At the transition-state theory on HSE06-D3(BJ)//r²SCAN+rVV10 level, Mo(C6H6)2 adsorbed on a full inhibitor layer of acetic acid (bound by AcOH + OH* → C2H3O2* + H2O; 3.4 per nm²) on amorphous SiO2 with 4.1 OH per nm² (1.45 nm² cell) (remark: not checked against measurements; a structure isn't fully relaxed; one patch of a glass that a learned potential made; the slab has a lower form; with estimated vibrations) shows an Arrhenius Ea for molecular desorption at 250 °C of 0.63 eV, a log10 of the rate constant for non-dissociative desorption in s⁻¹ at 150 °C of 8.9, a log10 of the rate constant for non-dissociative desorption in s⁻¹ at 250 °C of 10.3 and a log10 of the rate constant for non-dissociative desorption in s⁻¹ at 350 °C of 11.3.
At the transition-state theory on rev-vdW-DF2//r²SCAN+rVV10 level, (2,4-dimethylpentadienyl)(ethylcyclopentadienyl)ruthenium adsorbed on a full inhibitor layer of acetic acid (bound by AcOH + NH2* → C2H3O2* + NH3; 4.3 per nm²), less one molecule per cell, on amorphous Si3N4 with 4.3 NH2 and 4.3 NH per 100 Å² of surface (1.16 nm² cell) (remark: not checked against measurements; one patch of a glass that a learned potential made; the slab has a lower form; with estimated vibrations) shows an Arrhenius Ea for molecular desorption at 250 °C of 0.80 eV, a log10 of the rate constant for non-dissociative desorption in s⁻¹ at 150 °C of 9.4, a log10 of the rate constant for non-dissociative desorption in s⁻¹ at 250 °C of 11.2 and a log10 of the rate constant for non-dissociative desorption in s⁻¹ at 350 °C of 12.4.